Computed values

At the DFT (r2SCAN) level, Y2CuSn (P21/m) shows a Fermi-level density of states g(E_F) in the presence of SOC of 0.46 per eV per atom. At the DFT (r2SCAN) level, Ca5MgAu6 (Immm) shows a Fermi-level density of states g(E_F) in the presence of SOC of 0.55 per eV per atom.